Relaxed structures from a DFT study of As on Ga's site at the perfect screw dislocation in GaAs (F-43m)

They can include metastable forms and reference structures, such as a clean host or a free molecule. Learned potentials proposed many of the starting structures, and made any amorphous part.

The defect in the dipole's cell (As289Ga287, charge -2), relaxed in r2SCAN:
576
Lattice="21.2493 -19.6576 2.0034 20.655 19.6576 -2.0062 0 0 16.0337" pbc="T T T"
Ga 30.11 10.235 -0.979
As 13.841 9.35 -0.752
As 27.78 9.464 -0.767
Ga 13.841 6.897 -0.679
As 25.481 6.175 -0.572
Ga 16.155 10.183 -0.598
Ga 23.13 10.259 -0.576
As 16.15 12.637 -0.564
Ga 25.43 13.561 -0.602
As 18.517 6.122 -0.506
Ga 20.83 6.962 -0.492
As 20.815 9.418 -0.534
As 23.116 12.718 -0.513
Ga 18.457 13.478 -0.475
Ga 18.55 3.67 -0.361
As 18.432 15.931 -0.33
Ga 20.73 16.784 -0.299
Ga 33.677 0.315 0.027
Ga 40.697 0.395 0.022
As 20.647 19.233 -0.034
As 27.905 -0.467 0.113
Ga 5.782 0.484 0.111
As 25.68 -3.706 0.393
Ga 14.125 -2.952 0.382
As 5.684 2.923 0.384
Ga 35.948 3.62 0.435
Ga 28.008 -2.9 0.505
As 33.651 2.777 0.598
Ga 8 3.696 0.619
As 11.855 -3.878 0.692
As 8.008 6.161 0.733
Ga 11.811 -6.294 0.771
As 30.399 -6.934 0.851
Ga 31.284 6.939 0.879
As 10.336 9.399 0.982
As 31.288 9.405 0.974
As 9.46 -6.965 1.115
Ga 29.021 3.713 1.094
Ga 10.33 6.942 1.062
Ga 32.708 -6.109 1.199
As 32.682 -3.636 1.242
As 30.126 -0.647 1.187
As 28.955 6.179 1.171
Ga 12.667 10.179 1.208
As 12.731 2.784 1.331
Ga 26.62 10.284 1.275
As 15.022 6.088 1.37
Ga 24.314 6.993 1.434
As 17.328 9.376 1.422
As 24.3 9.453 1.411
As 26.616 12.746 1.354
Ga 14.98 13.449 1.431
Ga 7.04 -2.765 1.524
Ga 15.037 3.632 1.519
As 21.998 6.153 1.519
Ga 17.338 6.921 1.474
Ga 19.641 10.216 1.47
As 19.627 12.67 1.52
Ga 21.935 13.514 1.516
As 4.739 -3.636 1.579
Ga 35.004 -2.922 1.599
As 26.697 2.884 1.562
As 10.715 -0.565 1.661
As 19.718 2.849 1.68
Ga 22.025 3.695 1.661
As 21.899 15.967 1.674
Ga 12.95 0.371 1.919
As 17.511 -0.453 2.023
As 34.919 -0.475 1.98
As 24.359 -0.412 2.006
Ga 2.27 0.436 2.002
Ga 19.808 0.401 1.968
Ga 26.632 0.426 1.961
Ga 37.222 0.375 2.034
As 6.957 -0.331 2.094
As 19.99 -16.811 2.291
Ga 22.292 -15.961 2.306
As 22.196 -3.698 2.294
Ga 17.574 -2.904 2.274
Ga 24.504 -2.856 2.33
As 22.271 -13.508 2.443
As 19.919 -6.99 2.444
Ga 22.23 -6.15 2.448
As 15.271 -3.751 2.403
As 37.159 2.821 2.384
Ga 4.526 3.727 2.406
Ga 17.616 -12.742 2.492
Ga 24.583 -12.674 2.517
As 17.616 -10.283 2.543
As 24.58 -10.221 2.548
Ga 19.928 -9.446 2.492
Ga 15.278 -6.206 2.538
As 15.306 -13.572 2.59
As 26.891 -6.941 2.611
As 29.232 -3.716 2.648
Ga 10.612 -2.911 2.612
Ga 26.893 -9.384 2.682
As 9.175 3.012 2.722
Ga 32.504 3.639 2.712
Ga 12.961 -9.48 2.755
As 12.967 -7.027 2.771
Ga 29.225 -6.153 2.828
As 32.47 6.109 2.828
Ga 30.112 10.244 3.026
Ga 9.075 0.608 3.068
As 11.525 6.104 3.136
As 33.919 -7.032 3.191
Ga 8.289 -6.097 3.183
Ga 29.943 0.682 3.247
As 30.129 3.067 3.184
Ga 11.526 3.64 3.229
Ga 27.796 6.991 3.213
As 27.786 9.455 3.242
Ga 31.524 -2.906 3.295
Ga 13.847 6.91 3.333
As 13.839 9.365 3.258
As 8.314 -3.626 3.359
As 25.476 6.179 3.429
Ga 16.157 10.185 3.41
Ga 23.125 10.252 3.432
As 16.15 12.638 3.445
Ga 25.426 13.552 3.4
Ga 25.507 3.718 3.54
As 18.509 6.111 3.503
Ga 20.823 6.954 3.514
As 20.811 9.411 3.474
As 23.113 12.709 3.494
Ga 18.459 13.48 3.534
As 36.222 -3.757 3.569
Ga 3.542 -2.832 3.643
As 16.223 2.81 3.587
Ga 38.518 -2.907 3.697
As 23.194 2.882 3.682
Ga 18.537 3.655 3.65
As 18.433 15.934 3.682
Ga 20.729 16.789 3.715
As 38.464 -0.456 3.966
As 3.383 -0.393 3.987
As 20.953 -0.429 4.001
As 27.84 -0.358 3.998
Ga 16.273 0.372 3.969
Ga 23.23 0.432 3.973
Ga 40.748 0.4 4.01
As 20.644 19.238 3.998
As 13.943 -0.481 4.071
Ga 5.65 0.439 4.074
Ga 33.894 0.364 4.097
As 23.472 -16.773 4.286
Ga 18.811 -16.001 4.33
As 18.733 -3.729 4.295
Ga 21.034 -2.879 4.266
Ga 18.757 -6.183 4.441
As 25.685 -3.653 4.403
Ga 14.08 -2.926 4.389
As 31.664 -0.585 4.417
As 5.706 2.905 4.394
As 18.794 -13.543 4.474
As 25.756 -13.48 4.528
Ga 21.104 -12.702 4.458
As 21.098 -10.245 4.499
Ga 23.413 -9.407 4.535
As 16.449 -7.022 4.529
As 23.403 -6.95 4.479
Ga 28.002 -2.812 4.488
Ga 35.979 3.627 4.456
Ga 14.137 -12.761 4.639
Ga 16.451 -9.477 4.564
Ga 25.721 -6.111 4.568
As 33.675 2.788 4.637
Ga 28.071 -12.661 4.701
As 14.141 -10.307 4.711
As 28.075 -10.213 4.708
As 11.745 -3.66 4.678
Ga 7.995 3.829 4.681
Ga 11.758 -6.146 4.771
As 7.987 6.248 4.759
Ga 30.409 -9.445 4.948
As 30.421 -7.002 4.873
Ga 31.285 6.939 4.895
As 10.344 9.394 5.002
As 31.285 9.404 4.978
As 9.45 -6.946 5.13
Ga 10.336 6.944 5.075
Ga 32.771 -6.293 5.192
As 32.798 -3.877 5.228
As 28.95 6.192 5.204
Ga 12.675 10.166 5.243
Ga 28.947 3.736 5.285
Ga 26.61 10.284 5.274
As 12.725 2.735 5.372
As 15.016 6.071 5.382
Ga 24.308 6.987 5.442
As 17.326 9.372 5.431
As 24.296 9.447 5.419
As 26.601 12.74 5.363
Ga 14.986 13.439 5.45
Ga 7.058 -2.808 5.499
Ga 15.035 3.608 5.541
As 21.994 6.153 5.527
Ga 17.334 6.914 5.485
Ga 19.641 10.214 5.479
As 19.63 12.671 5.529
Ga 21.94 13.519 5.523
As 4.744 -3.652 5.58
Ga 35.068 -2.965 5.589
As 26.639 2.919 5.576
Ga 9.041 0.554 5.674
As 19.718 2.849 5.688
Ga 22.026 3.697 5.667
As 21.91 15.975 5.681
Ga 26.665 0.475 5.93
As 17.501 -0.461 5.977
As 35.131 -0.517 5.967
As 6.83 -0.387 6.027
As 24.381 -0.39 6.011
Ga 19.784 0.399 5.955
Ga 37.371 0.368 6.031
Ga 12.861 0.331 6.136
Ga 2.277 0.439 6.05
As 20.001 -16.809 6.296
Ga 22.3 -15.962 6.311
As 22.198 -3.69 6.308
Ga 17.562 -2.909 6.273
Ga 24.502 -2.834 6.349
As 15.262 -3.759 6.386
As 37.189 2.806 6.391
Ga 4.524 3.728 6.389
As 22.281 -13.507 6.451
Ga 17.62 -12.738 6.504
Ga 24.592 -12.667 6.526
Ga 19.929 -9.442 6.505
As 19.92 -6.986 6.458
Ga 15.275 -6.214 6.535
Ga 22.231 -6.145 6.46
As 15.309 -13.569 6.61
As 17.617 -10.28 6.557
As 24.585 -10.214 6.555
As 26.898 -6.938 6.611
As 29.226 -3.675 6.606
Ga 12.957 -9.481 6.731
Ga 26.905 -9.393 6.682
As 12.957 -7.024 6.719
As 9.171 2.867 6.656
Ga 29.225 -6.129 6.791
Ga 10.611 -3.012 6.826
Ga 32.433 3.629 6.764
As 32.456 6.102 6.842
As 31.649 -0.615 6.95
Ga 30.108 10.237 7.037
Ga 31.581 -3.05 7.14
As 10.702 -0.587 7.083
As 11.511 6.097 7.146
As 33.927 -7.051 7.249
Ga 8.268 -6.106 7.202
As 30.107 2.89 7.243
Ga 11.482 3.637 7.209
Ga 27.774 7.031 7.225
As 27.774 9.478 7.246
Ga 13.843 6.891 7.345
As 13.843 9.343 7.277
As 8.272 -3.647 7.399
As 25.469 6.186 7.443
Ga 16.157 10.179 7.422
Ga 23.129 10.26 7.44
Ga 25.429 13.562 7.412
As 18.518 6.121 7.515
Ga 20.831 6.96 7.528
As 20.815 9.417 7.485
As 16.151 12.632 7.462
As 23.115 12.718 7.505
Ga 18.459 13.476 7.544
As 36.226 -3.77 7.597
Ga 3.556 -2.822 7.647
As 16.251 2.816 7.607
Ga 25.494 3.728 7.594
Ga 38.518 -2.914 7.714
As 23.184 2.887 7.697
Ga 18.553 3.668 7.663
As 18.433 15.928 7.695
Ga 20.729 16.784 7.722
Ga 33.805 0.304 7.902
As 38.458 -0.468 8.022
As 3.479 -0.38 8.009
As 20.925 -0.422 8.009
As 27.753 -0.41 7.967
Ga 16.441 0.381 7.983
Ga 23.216 0.436 7.976
Ga 40.729 0.397 8.042
As 20.643 19.232 8
As 14.196 -0.501 8.064
Ga 5.783 0.484 8.132
Ga 29.947 0.596 8.227
As 23.469 -16.768 8.3
Ga 18.828 -15.996 8.34
As 18.722 -3.722 8.303
Ga 21.026 -2.872 8.276
As 25.69 -3.665 8.403
Ga 14.125 -2.952 8.402
As 5.684 2.924 8.402
As 18.802 -13.541 8.482
As 25.76 -13.475 8.54
Ga 21.11 -12.701 8.464
As 21.102 -10.246 8.506
Ga 23.415 -9.406 8.545
As 16.437 -7.015 8.539
As 23.406 -6.953 8.486
Ga 18.748 -6.178 8.451
Ga 28.01 -2.831 8.504
Ga 35.963 3.596 8.45
Ga 16.441 -9.474 8.575
Ga 25.722 -6.116 8.575
As 33.658 2.727 8.615
Ga 8.001 3.696 8.637
Ga 14.124 -12.752 8.653
Ga 28.068 -12.635 8.744
As 14.121 -10.284 8.719
As 28.074 -10.19 8.733
As 11.855 -3.878 8.711
Ga 11.811 -6.294 8.789
As 8.009 6.161 8.752
As 30.405 -6.964 8.862
Ga 31.291 6.954 8.914
Ga 30.409 -9.419 8.951
As 10.336 9.402 9.006
As 31.292 9.417 8.991
As 9.459 -6.963 9.131
Ga 10.33 6.944 9.083
Ga 32.73 -6.193 9.194
As 32.734 -3.744 9.23
As 28.942 6.259 9.198
Ga 12.666 10.187 9.234
Ga 28.975 3.831 9.26
Ga 26.615 10.296 9.291
As 12.733 2.785 9.352
As 15.022 6.092 9.395
As 17.327 9.378 9.445
As 24.299 9.459 9.429
As 26.615 12.755 9.369
Ga 14.971 13.459 9.45
Ga 7.039 -2.764 9.542
Ga 15.038 3.635 9.542
As 22 6.153 9.542
Ga 17.339 6.923 9.495
Ga 24.311 7 9.458
Ga 19.64 10.217 9.491
As 19.624 12.672 9.543
Ga 21.933 13.514 9.535
As 4.738 -3.635 9.597
Ga 35.036 -2.932 9.587
As 26.681 2.906 9.579
As 10.715 -0.564 9.679
As 19.726 2.85 9.707
Ga 22.033 3.695 9.691
As 21.894 15.967 9.697
As 34.903 -0.498 9.947
Ga 12.951 0.371 9.94
Ga 26.634 0.436 9.947
As 24.359 -0.396 10.019
Ga 2.266 0.437 10.027
Ga 19.822 0.404 10.017
Ga 37.208 0.356 10.023
As 17.522 -0.45 10.057
As 6.956 -0.33 10.114
As 20 -16.81 10.312
Ga 22.299 -15.955 10.326
As 22.204 -3.691 10.31
Ga 17.577 -2.902 10.299
As 15.274 -3.748 10.423
Ga 24.512 -2.838 10.353
As 37.152 2.802 10.407
Ga 4.526 3.731 10.424
As 22.278 -13.501 10.462
Ga 17.615 -12.75 10.509
Ga 24.588 -12.663 10.535
Ga 19.928 -9.446 10.51
As 19.922 -6.989 10.461
Ga 22.234 -6.144 10.466
As 15.302 -13.589 10.607
As 17.615 -10.288 10.56
As 24.589 -10.207 10.565
As 26.908 -6.912 10.622
Ga 15.28 -6.203 10.557
As 29.266 -3.635 10.605
Ga 10.613 -2.909 10.63
Ga 26.902 -9.361 10.696
Ga 30.141 0.608 10.726
As 9.176 3.014 10.74
Ga 12.965 -9.475 10.775
As 12.969 -7.023 10.789
Ga 29.236 -6.088 10.798
Ga 32.47 3.633 10.758
As 32.479 6.107 10.846
Ga 30.117 10.255 11.047
Ga 9.075 0.609 11.086
As 33.909 -7.024 11.231
Ga 8.29 -6.093 11.199
Ga 31.597 -2.841 11.187
As 30.134 3.01 11.206
Ga 11.526 3.644 11.248
As 11.525 6.11 11.156
Ga 27.787 7.035 11.252
As 13.832 9.382 11.287
As 27.783 9.487 11.262
As 8.315 -3.623 11.376
Ga 13.844 6.923 11.355
Ga 16.152 10.197 11.43
Ga 25.426 13.552 11.419
As 18.511 6.113 11.522
As 25.479 6.193 11.45
Ga 20.825 6.956 11.535
As 20.812 9.412 11.493
Ga 23.126 10.253 11.452
As 16.137 12.65 11.469
As 23.114 12.71 11.512
As 36.203 -3.749 11.596
As 16.226 2.811 11.606
Ga 25.523 3.733 11.576
Ga 18.447 13.487 11.554
Ga 38.498 -2.905 11.715
Ga 3.538 -2.833 11.663
As 23.216 2.886 11.712
Ga 18.541 3.657 11.672
As 18.413 15.941 11.705
Ga 20.713 16.789 11.735
As 28.005 -0.308 11.878
As 38.408 -0.457 11.996
As 3.381 -0.394 12.009
As 21.016 -0.416 12.044
Ga 16.275 0.374 11.993
Ga 23.32 0.437 12.038
Ga 40.704 0.395 12.034
As 20.622 19.238 12.015
As 13.944 -0.479 12.091
Ga 33.756 0.297 12.062
Ga 5.648 0.441 12.093
As 31.556 -0.647 12.155
As 23.472 -16.771 12.307
Ga 18.803 -16.007 12.347
As 18.749 -3.722 12.314
Ga 21.054 -2.869 12.29
As 25.726 -3.628 12.406
Ga 14.082 -2.923 12.408
As 5.706 2.909 12.411
As 18.792 -13.547 12.492
As 25.759 -13.473 12.545
Ga 21.102 -12.7 12.475
As 21.102 -10.242 12.516
As 16.456 -7.018 12.546
As 23.418 -6.939 12.493
Ga 18.765 -6.177 12.459
Ga 28.045 -2.744 12.474
Ga 35.935 3.604 12.474
Ga 16.455 -9.474 12.581
Ga 23.418 -9.397 12.553
Ga 25.736 -6.086 12.583
Ga 14.14 -12.762 12.659
Ga 28.073 -12.649 12.716
As 14.146 -10.306 12.728
As 28.078 -10.198 12.722
As 11.747 -3.655 12.695
As 33.644 2.746 12.658
Ga 7.995 3.836 12.696
Ga 11.761 -6.141 12.788
As 7.987 6.256 12.773
As 30.412 -6.95 12.869
Ga 31.299 6.955 12.919
Ga 30.403 -9.401 12.954
As 10.337 9.42 13.01
As 31.296 9.418 12.993
As 9.453 -6.937 13.147
Ga 10.333 6.965 13.087
Ga 32.75 -6.21 13.217
As 32.753 -3.794 13.233
As 28.968 6.22 13.202
Ga 29.046 3.775 13.348
Ga 12.66 10.209 13.264
Ga 26.61 10.288 13.304
As 12.724 2.736 13.387
As 15.016 6.074 13.396
As 17.325 9.376 13.445
As 24.298 9.447 13.439
As 26.602 12.743 13.384
Ga 7.059 -2.806 13.516
As 21.998 6.154 13.546
Ga 17.333 6.918 13.5
Ga 24.313 6.987 13.468
Ga 19.64 10.217 13.496
As 19.628 12.674 13.543
Ga 14.966 13.465 13.47
Ga 21.939 13.52 13.54
As 4.745 -3.652 13.598
Ga 35.021 -2.928 13.608
As 26.709 2.977 13.592
Ga 15.033 3.611 13.555
Ga 9.04 0.557 13.692
As 19.725 2.85 13.706
Ga 22.033 3.699 13.686
As 21.907 15.976 13.695
Ga 26.948 0.549 13.899
As 17.516 -0.458 13.993
As 34.984 -0.493 14.018
As 6.83 -0.386 14.043
Ga 19.805 0.4 13.975
As 24.587 -0.361 14.064
Ga 2.261 0.437 14.067
Ga 37.25 0.352 14.058
Ga 12.854 0.332 14.152
As 19.988 -16.812 14.316
Ga 22.291 -15.964 14.328
As 22.235 -3.672 14.323
Ga 17.57 -2.906 14.288
As 15.269 -3.755 14.402
Ga 24.553 -2.82 14.363
As 37.159 2.802 14.412
Ga 4.522 3.729 14.404
As 22.28 -13.507 14.468
Ga 17.611 -12.744 14.52
Ga 24.592 -12.662 14.542
Ga 19.931 -9.439 14.52
As 19.932 -6.979 14.473
Ga 22.247 -6.133 14.474
As 15.303 -13.582 14.627
As 17.619 -10.281 14.573
As 24.591 -10.207 14.571
As 26.916 -6.917 14.624
Ga 15.281 -6.208 14.55
As 29.265 -3.6 14.608
Ga 12.965 -9.471 14.747
Ga 26.912 -9.373 14.697
As 12.963 -7.016 14.735
As 9.17 2.871 14.67
Ga 29.24 -6.058 14.799
Ga 10.611 -3.011 14.842
Ga 32.342 3.613 14.776
As 32.464 6.095 14.857
Ga 31.601 -2.755 15.13
As 10.698 -0.586 15.101
Ga 8.269 -6.104 15.221
As 31.467 -0.296 15.233
As 30.114 2.663 15.173
Ga 11.481 3.643 15.221
As 11.509 6.104 15.155
Ga 27.795 7.012 15.246
As 33.897 -6.998 15.277
As 8.272 -3.647 15.415
As 36.189 -3.745 15.62
As 16.249 2.815 15.618
Ga 25.51 3.71 15.605
Ga 38.486 -2.905 15.739
Ga 3.555 -2.824 15.663
As 23.194 2.884 15.711
As 38.412 -0.458 16.034
As 3.478 -0.38 16.019
As 20.968 -0.418 16.014
Ga 16.435 0.38 15.988
Ga 23.279 0.432 15.969
As 14.192 -0.502 16.074
As 23.464 -16.769 16.316
As 18.733 -3.717 16.316
Ga 21.04 -2.868 16.285
Ga 18.801 -16.005 16.356
As 18.793 -13.548 16.498
Ga 21.101 -12.708 16.479
As 21.097 -10.253 16.522
As 23.398 -6.969 16.503
Ga 18.755 -6.173 16.465
As 25.76 -13.474 16.555
Ga 16.443 -9.47 16.59
Ga 23.409 -9.419 16.56
As 16.443 -7.011 16.554
Ga 25.712 -6.146 16.589
Ga 14.119 -12.748 16.666
As 14.125 -10.28 16.734
As 28.077 -10.182 16.748
Ga 28.069 -12.629 16.759
Ga 30.409 -9.393 16.963
